Q: What does r2SCAN give for MnP-type cobalt monophosphide?
A: The average volume of cobalt atoms by Bader partitioning is 9.4 Å³ and the average volume of phosphorus atoms by Bader partitioning is 13.2 Å³.

Task: estimate the r²SCAN+U result for RbSrNpBr6 (P-31c, trigonal).
Answer: net magnetic moment μ 0.44 Bohr magnetons per atom